DFT results

## a Si dangling bond (backed by three C) near the interface of SiO2 on the polar faces of 4H-SiC, 0.8 Å into the 4H-SiC from interface 1, the Si face, (0001), of 4H-SiC against SiO2, total charge 0, reaction: Si• + NH3 → Si-NH2 + H
r2SCAN results
remark: one path at one site in one model; an end point may not be fully relaxed; more than one step, with one saddle converged; not checked against measurements
energy of the transition state relative to the neutral dangling bond alone and NH3 in the gas: 2.34 eV